compound, symmetry, theory, remark, energy of formation [eV/atom]
MgRhZn, P-62m, optB88-vdW, doubtful: it includes the strain energy of another functional's geometry, -0.33